First-principles data

intermetallic SrAgIn4 (space group Cmcm, orthorhombic) | DFT (r2SCAN) | bulk modulus 47 GPa
HgSb2 (mercury antimonide) (space group I41/amd, tetragonal), 121Sb Mössbauer spectrum | r²SCAN+rVV10 | isomer shift at Sb nuclei (InSb standard) -2.61 mm/s | Sb quadrupole coupling constant 4.93 mm/s | electric field gradient Vzz at Sb -11.2 ×10²¹ V/m² | EFG asymmetry (Sb) 0.32